Computed values

MACE-MPA-0 (machine-learned potential) gives RhNiCu₃Al₅ [P4mm, no. 99] a lowest zone-center optical phonon frequency (negative if imaginary) of 73.68 cm⁻¹.

r²SCAN predicts that KLiCrO4 [I-4] (remark: doubtful) has a mh* (harmonic average over directions) of 5.655 m_0.